Calculated properties

r²SCAN run on Heusler Pd₂MnSn finished: bulk modulus B = 141 GPa
r²SCAN run on CuMn₂O₄ (C2/m) finished: ΔHf = -1.71 eV atom⁻¹
r²SCAN run on Sc2MgPt2 (P4/mbm) finished: volume = 19.0 Å^3/atom
r²SCAN run on Y₃Ni₂RuGa₃ (P6̄2m) finished: modulus of rigidity = 36 GPa, Young's modulus = 97 GPa
r²SCAN run on LiCuFe2Se4 (Fmm2) finished: crystal density = 4.54 g/cm3, energy of cohesion = 3.68 eV atom⁻¹
GGA-PBE run on AlNbO₄ (F4̄3m) finished: volume = 24.1 Å^3/atom
r²SCAN run on LaRhSi (P2₁3) finished: density-of-states ratio g(EF)/⟨g(E)⟩ (average taken on the emptier side) = 0.47, avg. density of states g(E) (emptier side) = 0.64 per eV per atom
r2SCAN+U run on Li₂Mn₉O₁₆ (P4̄) finished: magnetic moment = 0.63 μ_B/atom
r2SCAN+rVV10 run on Rb₃SbO₂Cl₄ (P4/mbm) finished: ΔHf = -1.85 eV atom⁻¹
r²SCAN run on Ac₂AgSn (Fm3̄m) finished: volume = 32.9 Å^3/atom
r²SCAN run on Na₂GeTeO₆ (R3) finished: crystal density = 4.74 g/cm3, decomposition energy ΔEd (compound minus competing phases) = -44 meV/atom, energy of cohesion = 4.22 eV atom⁻¹
r2SCAN+rVV10 run on RbAuS3 (C2/c) finished: frequency of the most intense infrared-active mode = 409 cm-1, integrated molar absorption coefficient of the strongest IR line = 66 km/mol per formula unit, total IR intensity per unit volume = 1.61 km/mol per Å³, relative contribution of the strongest band to the total infrared intensity = 31 %, maximum zone-center phonon frequency without the nonanalytic correction = 426 cm-1
r2SCAN+rVV10 run on Na₄Fe₂BeAs₄ (I4̄2m) finished: ΔHf = -0.39 eV atom⁻¹
r2SCAN+rVV10 run on FeNbO₄ (I4̄m2) finished: crystal density = 4.83 g/cm3, decomposition energy ΔEd (compound minus competing phases) = 51 meV/atom, energy of cohesion = 6.24 eV atom⁻¹
GGA-PBE run on TiCrP (P6̄2m) finished: magnetic moment = 0.00 μ_B/atom
r2SCAN+rVV10 run on epsilon-FeO(OH) (Pmn2₁) finished: modulus of rigidity = 89 GPa, Young's modulus = 221 GPa
GGA-PBE run on BaCa2FeTe4I (I4/mcm) finished: crystal density = 5.17 g/cm3, decomposition energy ΔEd (compound minus competing phases) = 178 meV/atom, energy of cohesion = 3.51 eV atom⁻¹
r2SCAN+rVV10 run on CsGaTi₂O₆ (Immm) finished: volume = 14.3 Å^3/atom
r2SCAN+rVV10 run on Cs3ZnBr5 (I4/mcm) finished: crystal density = 4.23 g/cm3, decomposition energy ΔEd (compound minus competing phases) = -2 meV/atom, energy of cohesion = 3.04 eV atom⁻¹
GGA-PBE run on V₅SnC₃ (Pmn2₁) finished: crystal density = 6.48 g/cm3, decomposition energy ΔEd (compound minus competing phases) = 42 meV/atom, energy of cohesion = 6.38 eV atom⁻¹, electronic DOS g(EF) = 0.65 per eV per atom
r²SCAN run on MnP-type NiSi finished: modulus of rigidity = 92 GPa, Young's modulus = 236 GPa [measured: NiSi (Pnma): Young's modulus 132 GPa (average in polycrystalline thin film)]
r2SCAN+rVV10 run on KTi₃Cl₆ (R3̄) finished: computed energy gap = 0.00 eV
HSE run on RbCu2I3 (Cmcm) finished: computed smallest direct band-gap energy Eg,dir = 3.51 eV
HSE run on BaPb₂Cl₆ (P31c) finished: computed smallest direct band-gap energy Eg,dir = 4.38 eV
r²SCAN run on La₂Au₂In (P4/mbm) finished: modulus of rigidity = 24 GPa, Young's modulus = 65 GPa
r2SCAN+U+rVV10 run on Rb2InCrCl6 (Fm-3m) finished: ΔHf = -1.68 eV atom⁻¹
r²SCAN run on Na₂Pt₉Tl₈ (P6/mmm) finished: ΔHf = -0.17 eV atom⁻¹
r²SCAN run on Sr₂PH (R3̄m) finished: volume = 26.6 Å^3/atom
HSEsol run on MgCd₂WO₆ (C2/m) finished: magnetic moment = 0.00 μ_B/atom
GGA-PBE run on Nb3IrB3 (Cmcm) finished: decomposition energy ΔEd (compound minus competing phases) = 36 meV/atom
r²SCAN run on chalcopyrite CuGaSe₂ (I4̄2d) finished: r2SCAN electronic dielectric constant = 9.61 [measured: electronic permittivity 7.3 (chalcopyrite, from refractive index squared)]
r²SCAN run on MgPtAu2O4 (P2/m) finished: ΔHf = -1.03 eV atom⁻¹